With PBE+D3(BJ), we obtain for SrPbAsBr [Pmm2] (remark: without LO-TO splitting) a highest Γ-point phonon frequency of 179 cm^-1.

With PET-OMat-S (machine-learned potential), we obtain for Al3P2As [C222] (+1.6% biaxial strain in the (001) plane) a volume per atom of 22.1 Å^3/atom.